FeRh3O6 [R3, #146] was studied in r2SCAN+U, where its D_calc equals 7.28 g/cm3 and its energy relative to competing phases equals 23 meV/atom.

Within r2SCAN meta-GGA, ordered Mg0.5Hg0.5As2 [F222, #22] is found to have a D_calc of 5.79 g/cm3, an energy relative to competing phases of 71 meV/atom and a cohesive energy Ec of 2.46 eV/atom.

BaCd4Al2 [I4/mmm, #139] was studied in r2SCAN meta-GGA, where its D_calc equals 6.36 g/cm3, its energy relative to competing phases equals 153 meV/atom, its cohesive energy Ec equals 2.02 eV/atom and its total density of states (TDOS) at EF equals 0.39 per eV per atom.

Within vdW-DF-cx, MoTeSe [R3m, #160] is found to have a D_calc of 7.54 g/cm3 and an energy relative to competing phases of 23 meV/atom.

Tl4CaTe3 [I4/mcm, #140] was studied in r2SCAN+rVV10, where its D_calc equals 8.06 g/cm3, its energy relative to competing phases equals 13 meV/atom and its cohesive energy Ec equals 3.10 eV/atom.

CuPt-ordered GaAs0.5P0.5 [R3m, #160] was studied in r2SCAN meta-GGA, where its D_calc equals 4.74 g/cm3, its energy relative to competing phases equals 10 meV/atom and its cohesive energy Ec equals 3.46 eV/atom.

Within r2SCAN+rVV10, Li2CaSn2Te4 [R-3m, #166] is found to have a D_calc of 5.05 g/cm3, an energy relative to competing phases of 53 meV/atom and a cohesive energy Ec of 3.38 eV/atom.

Ca12N [P-3m1, #164] was studied in DFT (PBEsol), where its D_calc equals 1.77 g/cm3 and its total density of states (TDOS) at EF equals 1.13 per eV per atom.

Within r2SCAN meta-GGA, Hf3ZrO8 [P-42m] is found to have a D_calc of 9.37 g/cm3, an energy relative to competing phases of 43 meV/atom and a cohesive energy Ec of 7.70 eV/atom.

In4Ge4O13F [Imm2] (no spin) was studied in r2SCAN meta-GGA, where its D_calc equals 6.79 g/cm3, its cohesive energy Ec equals 4.65 eV/atom and its total density of states (TDOS) at EF equals 0.072 per eV per atom.

CaSO4 [Pnma, #62] was studied in r2SCAN+rVV10, where its D_calc equals 2.94 g/cm3, its energy relative to competing phases equals 48 meV/atom and its cohesive energy Ec equals 5.18 eV/atom. Experiment gives CaSO4 (Cmcm) a cohesive energy of 2887.8 kJ/mol (298.15 K, enthalpy of atomisation at 298 K). Experiment gives CaSO4 (anhydrite, Cmcm) a density of 2.98 g/cm³ (from specific gravity).

W6Fe6C [Fd-3m] was studied in r2SCAN meta-GGA, where its D_calc equals 14.40 g/cm3, its energy relative to competing phases equals 76 meV/atom, its cohesive energy Ec equals 6.37 eV/atom and its total density of states (TDOS) at EF equals 0.59 per eV per atom.